Calculated properties

With r²SCAN, we obtain for the point defect Agᵢ in wolfram (Pm3̄n) a QTAIM atomic charge q(Ag) of -0.89 e, a magnetic moment on the Ag atom of 0 Bohr magnetons, a relaxation volume of 23.4 Å³ and a minimum Ag-W distance of 2.36 angstrom.
Calculations on Ag migration by the vacancy mechanism in Nb4N3 (I4/mmm) (on Nb's site, paired with a vacancy of Nb) with r²SCAN yield a silver Bader net charge in the minimum-energy state of -0.17 e, a magnetic moment of Ag in the lowest-energy state of 0 Bohr magnetons, a defect-induced volume change upon relaxation, lowest-energy state of 0.6 Å³, a closest Ag-N contact in the lowest-energy structure of 2.43 angstrom and a closest Ag-Nb contact in the lowest-energy structure of 2.72 angstrom.